Calculated properties

At the DFT (r2SCAN) level, La6Ni2Cu (space group Immm, orthorhombic) shows a 5d-projected local density of states at the Fermi level per eV per lanthanum atom of 0.94, a 4f-projected local density of states at the Fermi level per eV per lanthanum atom of 0.10, a 3d-projected local density of states at the Fermi level per eV per nickel atom of 0.26 and a 3d-projected local density of states at the Fermi level per eV per copper atom of 0.085. According to DFT (r2SCAN), HoAsSe (space group Pnma, orthorhombic) has a 5d-projected local density of states at the Fermi level per eV per holmium atom of 0.002, a 4s-projected local density of states at the Fermi level per eV per arsenic atom of 0.003, a 4p-projected local density of states at the Fermi level per eV per arsenic atom of 0.014 and a 4p-projected local density of states at the Fermi level per eV per selenium atom of 0.002.